Formula & Symmetry & System & Method & Remark & Result \\
\hline
ZnO (space group P63mc) with 1.39% I occupancy of the O sites (5.9×10²⁰ I atoms per cm³) & - & periodic dopants in the neutral charge state, lattice vectors of the r2SCAN-relaxed undoped host, spin-orbit effects omitted & LAK on r2SCAN geometries & not checked against measurements & height of the Fermi level above the conduction band bottom in the undoped crystal with the same free-electron density and a uniform neutralising background 0.836 eV \\
[Sn(C$_{2}$O$_{4}$)(OH)$_{3}$(H$_{2}$O)]⁻ in aqueous solution & - & distorted octahedral, singlet, ligand bound by 2 carboxyl O; ligand, in any protonation state: oxalate & ωB97M-V/SMD//B3LYP-D4 with no outer waters & - & IAO charge on Sn 1.97 e; IAO charge on the oxalate ligand -1.43 e; mean partial charge per coordinated hydroxide in the intrinsic atomic orbital basis -0.57 e; intrinsic atomic orbital (IAO) charge of the aqua ligand 0.17 e; most positive IAO partial charge among the hydrogen atoms 0.439 e \\
gaseous Cl2 & - & name: chlorine & binary-encounter-Bethe (BEB) theory on G0W0 levels//ωB97X-D3(BJ) & this method missed its lab check & maximum total electron ionization cross section σ$_{max}$ 6.73 Å² \\
TS-1 of the aqueous oxidation of the Si–Sn bond of SiH$_{2}$(OH)–SnH$_{3}$ (cluster representing SiGeSn) by H$_{2}$O$_{2}$ & - & 3 further explicit waters, etchant at 1 mol/L, multistep oxidation; at this point: Si-O forms and 2 H transfers & B3LYP-D4/C-PCM & - & interatomic distance r(Si-Sn) for the bond to the departing group 2.634 Å; magnitude of the imaginary wavenumber 535 cm^-1; Si···O distance for the bond being formed 1.891 Å; angle of the bond being formed to the leaving-group bond 80 deg \\
a-Ga-Zn-O (cation ratio Ga:Zn = 1:5) & - & O atom (neighbours Ga at 1.87 Å (which has 4 O), Zn at 1.91 Å (4 O), Zn at 2.02 Å (5 O); 2.56 Å from the defect) at an O vacancy with one H 2.5 Å away (charge -1; as H on metal; the missing O was bonded to 1 Ga and 3 Zn; the metals nearest to the vacant site are Ga at 1.6 Å, Zn at 1.6 Å, Zn at 1.7 Å, Zn at 2.5 Å and Ga at 3.2 Å) & HSE06 ΔSCF on r2SCAN geometries & not checked against measurements; a learned potential made the glass; metals trap two of the electrons, and in HSE06 such forms are almost never as stable as charge +1; without the cell's charged background, about 0.2 eV higher per unit of positive charge & ΔE$_{B}$(O 1s) with respect to the pristine-film O average -1.21 eV \\
Sn-doped GaN (P63mc, 6.25% of N sites substituted, 2.7×10²¹ cm⁻³) & - & periodic dopants in the neutral charge state, lattice vectors of the r2SCAN-relaxed undoped host, spin-orbit effects omitted & LAK on r2SCAN geometries & not checked against measurements & theoretical bandgap shift upon doping, measured between the host-like band edges 0.032 eV \\
HfSiO4 & I41/amd & P on Si's site next to Ti on Hf's site, charge -3, spin 1, about C1 symmetry, nucleus: Ti with 7 O at 2.10 to 2.44 Å, part of the defect and with the most spin & r2SCAN on HSE06 geometries & transition-metal guests' couplings missed their lab check; the orbital term is left out, and may be large; in a test radical the isotropic part was over 25% off the all-electron value & axial component of the ⁴⁷Ti hyperfine tensor, (A∥ − a$_{iso}$)/2 -4.33 MHz \\
a-In-Zn-O (cation ratio In:Zn = 1:2) & - & In atom (bonded to 6 O; to 5 O without the defect; 3.42 Å from the defect) at an O vacancy (charge +2; the missing O was bonded to 1 In and 3 Zn; nearest metals Zn at 2.3 Å, In at 2.4 Å, Zn at 2.8 Å, Zn at 2.9 Å and Zn at 3.0 Å) & r2SCAN & such values missed their lab check, which had only other elements; a learned potential made the glass; the sign means little, as η is near 1 & ¹¹⁵In quadrupole coupling C_Q (eQV_zz/h) -281 MHz; asymmetry η$_{Q}$ of the quadrupole coupling tensor 0.90 \\
interstitially incorporated B in amorphous TiSi & - & seeded in the largest open-volume sites and relaxed, site-averaged & r2SCAN & this method missed its lab check; a learned potential made the glass; the glass settled further at some sites; single hops understate the barrier to diffusion & min E$_{m}$ (single hop) 0.81 eV; transition-state solution energy for the easiest hop, relative to bulk boron 0.84 eV \\
GeS$_{2}$ glass & - & reaction Ge-S + H2 → Ge-H + H-S of one molecule with one Ge-S bond, pre-reactive complex, one site selected for low E$_{TS}$: d(Ge–S) = 2.33 Å, CN(attacked Ge) = 4 S, CN(leaving S) = 3 Ge, angles to the bond 76° and 81° & r2SCAN+rVV10 & a learned potential made the glass & distance between the attacked Ge and the leaving S 2.34 Å; internuclear distance r between the target germanium and the molecule's hydrogen atom that attacks it 4.62 Å; distance d(H–H) between the molecule's attacking atom and the atom being transferred 0.75 Å; interatomic distance between the departing S and the migrating H 3.15 Å \\
m-hafnium dioxide & - & iridium interstitial defect, charge +2, spin 1/2, about Ci symmetry, nucleus: Hf with 7 O at 2.04 to 2.23 Å, 7.03 Å from the atom with the most spin, mean of 2 alike & HSE06 & hardly checked against measurements for such a metal; the isotropic part lacks core polarization & ¹⁷⁷Hf isotropic hyperfine parameter a$_{iso}$ 2.06 MHz; ¹⁷⁷Hf anisotropic hyperfine parameter b (A∥ = a + 2b) 0.11 MHz \\
amorphous SiO2 with 1.4 free OH per nm² & - & one impact of a neutral 25 eV H atom, incident along the normal, on a line that passes 0.34 Å from O 0.6 Å below the top and 1.46 Å from Si 1.2 Å below the top, slab at 0 K, depths below the host's highest atom, negative above it & r2SCAN molecular dynamics & one trajectory, not a mean; a learned potential made the glass & ΔE$_{pot}$ at 88.9 fs 2.23 eV \\
germanium & No. 227 & Ge-site Cu at a perfect (undissociated) screw dislocation, Burgers vector 1/2⟨110⟩, line along ⟨110⟩, core structure: glide set, reconstructed with a double period, one defect per 16.1 Å of line & r2SCAN & - & nearest-neighbor distance of Cu in bulk, q = -2 2.30 Å; Löwdin charge of Cu in the bulk, charge state -2 0.80 e; m$_{Hirshfeld}$(Cu) in the bulk, q = -2 0.14 Bohr magnetons \\
LaAlO$_{3}$ glass & - & reaction Al-O + HCl → Al-Cl + H-O of one molecule with one Al-O bond, one low-TS site: 1.74 Å Al–O bond, target Al with 4 O nearest neighbours, departing O with 2 Al and 1 La nearest neighbours at angles of 114° and 139° to the bond, after reaction (product) & r2SCAN+rVV10 & a learned potential made the glass; other bonds change too; the molecule falls apart with no barrier; the attacked bond doesn't fully break & net Bader charge of the aluminum atom under attack 2.48 e; q$_{Bader}$(leaving O) -1.53 e; partial charge (Bader) on the molecule's Cl -0.78 e; transferred-H Bader charge 0.64 e \\
H$_{2}$(ads) on (Al,Ni)-terminated NiAl(110) with I preadsorbed at 7.5 nm⁻² & - & periodic surface cell of 0.94 square nanometres & rev-vdW-DF2 & - & H–H bond distance in the adsorbate 0.75 Å \\
amorphous oxide with a metal composition of In:Ga:Zn = 2:1:1 & - & Ga atom (bonded to 4 O; 3.84 Å from the defect) at an O vacancy (charge +2; the missing O was bonded to 1 In, 2 Ga and 1 Zn; nearest metals In at 1.9 Å, Ga at 2.2 Å, Zn at 2.2 Å, Ga at 2.3 Å and Zn at 2.9 Å) & r2SCAN & not checked against measurements; a learned potential made the glass; without the cell's charged background, about 0.2 eV higher per unit of positive charge; with the core hole its sign may differ & Ga 1s binding energy shift in the initial-state approximation, relative to the Ga mean in the pristine film 0.04 eV; initial-state gallium 1s core-electron binding energy minus that of the same atom without the defect 0.24 eV \\
gas-phase ligand exchange Rh(hfac)(CO)2 + Zn(C2H5)2 → Rh(C2H5)(CO)2 + Zn(C2H5)(hfac) & - & hfac: hexafluoroacetylacetonate & transition-state theory with Eckart tunneling on PBE0-D3(BJ)//ωB97X-D3(BJ) & not checked against measurements & log10 of the high-pressure-limit rate constant (cm³ molecule⁻¹ s⁻¹) at 100 °C -18.5; log10 of the high-pressure-limit rate constant (cm³ molecule⁻¹ s⁻¹) at 200 °C -18.0; log10 of the high-pressure-limit rate constant (cm³ molecule⁻¹ s⁻¹) at 300 °C -17.7; log10 of the high-pressure-limit rate constant (cm³ molecule⁻¹ s⁻¹) at 400 °C -17.4 \\
amorphous oxide with a metal composition of In:Ga:Zn = 3:2:1 & - & O atom (bonded to 1 In, 1 Ga and 1 Zn; 2.97 Å from the defect) at an O vacancy (charge 0; the missing O was bonded to 2 In, 1 Ga and 1 Zn; nearest metals Zn at 1.5 Å, Ga at 1.7 Å, In at 2.2 Å, In at 2.7 Å and In at 3.2 Å) & r2SCAN & not checked against measurements; a learned potential made the glass; with the core hole its sign may differ & O 1s binding energy shift in the initial-state approximation, relative to the O mean in the pristine film 0.25 eV; initial-state oxygen 1s core-electron binding energy minus that of the same atom without the defect -0.05 eV \\
HfZrO4 & Pc & Sr on Hf's site next to Ta on Hf's site, polar orthorhombic phase, Hf and Zr in alternate (001) planes, charge 0, spin 1/2, about C1 symmetry, nucleus: Zr with 7 O at 2.01 to 2.33 Å, 2.1 Å from the atom with the most spin & PBEsol on HSE06 geometries & this charge is never the stable one & ⁹¹Zr quadrupole coupling constant C$_{Q}$ -15.6 MHz; spin density integrated over the atom's Voronoi cell -0.008 electrons \\
CCHCHCHCHC adsorbed on Pt(111) & - & - & rev-vdW-DF2 & - & net atoms-in-molecules (AIM) charge of the adsorbate -0.21 e; ΔΦ upon adsorption (1 adsorbate per 1.29 nm²) -0.87 eV; largest harmonic frequency of the adsorbed species 3074 cm^-1 \\
Si:Be (Fd-3m, 3.12 at.% substitutional, N_Be = 1.5×10²¹ cm⁻³) & - & neutral dopants on a regular lattice, r2SCAN cell of the dopant-free crystal & r2SCAN & the same calculation in HSE06 missed its lab check & rigid-band optical mass change on switching on spin-orbit coupling (undoped host at the same hole concentration) 1 % \\
amorphous InGaZn$_{4}$O$_{7}$ with an amorphous HfO$_{2}$ overlayer & - & Ga atom (bonded to 3 O at 1.76 to 1.80 Å; 1.8 Å from the defect's centre; 2.7 Å into the amorphous InGaZn4O7 from the interface) at an O vacancy (charge +2; 2.0 Å into the amorphous InGaZn4O7 from the interface) in a stack & r2SCAN ΔSCF on HSE06 geometries & atoms' shifts narrowly missed their lab check; one small model of the interface; includes a wider rearrangement of the stack; atoms move off their sites & E$_{B}$(Ga 2p, with defect) − E$_{B}$(Ga 2p, same atom without defect) 0.89 eV \\
the aqueous equilibrium [Ru(C2H7NO)(H2O)4]²⁺ + H2O ⇌ [Ru(C2H7NO)(OH)(H2O)4]⁺ + H⁺ & - & ligand, in any protonation state: ethanolamine & ωB97M-V/C-PCM//B3LYP-D4 with no outer waters and a literature proton hydration energy & the same calculation in ωB97M-V/SMD missed its lab check & dissociation constant (pKa, 25 °C) 8.5 \\
trimolybdenum silicide & No. 223 & diffusion of interstitial rhenium & PBEsol on r2SCAN geometries & not checked against measurements & E$_{m}$ (3D) 1.59 eV; transition-state solution energy of Re, highest saddle, vs. elemental bulk Re 8.89 eV; energy of the true interstitial relative to the lowest-energy configuration, in which it occupies a host site 0.46 eV; migration barrier for purely interstitial diffusion, without occupying a host lattice site 1.14 eV \\